Q: What does HSE06 on r2SCAN geometries give for a Ga atom (bonded to 4 O; 3.72 Å from the defect) at an O vacancy holding two H (charge 0; as two H on metals; the missing O was bonded to 1 Ga and 3 Zn; nearest metals Zn at 1.6 Å, Ga at 2.0 Å, Zn at 2.2 Å, Zn at 2.3 Å and Ga at 3.3 Å) in amorphous Ga-Zn oxide (Ga:Zn = 1:5) (remark: such values missed their lab check; a learned potential made the glass)?
A: The ⁷¹Ga NMR quadrupolar coupling parameter C_Q is -18.3 MHz.

Q: What does r2SCAN meta-GGA give for a Ga atom (bonded to 5 O; 3.74 Å from the defect) at an O vacancy (charge +2; the missing O was bonded to 2 In and 2 Ga; nearest metals In at 2.1 Å, Ga at 2.2 Å, In at 2.2 Å, Ga at 2.5 Å and Ga at 3.7 Å) in amorphous In-Ga oxide (In:Ga = 2:1) (remark: such values missed their lab check; a learned potential made the glass)?
A: The ⁷¹Ga NMR quadrupolar coupling parameter C_Q is 11.1 MHz and the asymmetry ηQ of the quadrupole coupling tensor is 0.46.

Q: What does r2SCAN with semicore states give for a Ga atom (bonded to 4 O at 1.83 to 1.90 Å) (the highest in coupling of 3 such) in non-crystalline Ga-Zn oxide of metal composition Ga:Zn = 5:1 (quenched sample no. 7, free of defects) (remark: such values missed their lab check; a learned potential made the glass)?
A: The ⁷¹Ga NMR quadrupolar coupling parameter C_Q is 21.6 MHz.

Q: What does r2SCAN with semicore states give for a Ga atom (bonded to 5 O at 1.81 to 2.18 Å) in amorphous Ga2O3 (defect-free, quenched sample 8) (remark: such values missed their lab check; a learned potential made the glass)?
A: The ⁷¹Ga NMR quadrupolar coupling parameter C_Q is -14.4 MHz.